Simulation summary

Formula & Space group & Theory & Result \\
\hline
SrAg$_4$Cd(20$\bar{2}$1) & P$\bar{6}$m2, no. 187 & r2SCAN meta-GGA & surface energy per unit area 0.80 J m-2 \\
Y$_4$Ga$_2$O$_9$ & P2$_1$/c, no. 14 & HSE06 hybrid DFT & calculated minimum direct energy gap 5.33 eV; calculated SOC-corrected band gap 5.33 eV \\
Th$_5$GeSe$_4$ & Immm, no. 71 & r2SCAN meta-GGA & volume 26.7 A^3/atom \\
Hg(CN)$_2$ & I$\bar{4}$2d, no. 122 & HSE06 hybrid DFT & calculated minimum direct energy gap 6.22 eV; calculated SOC-corrected band gap 5.85 eV \\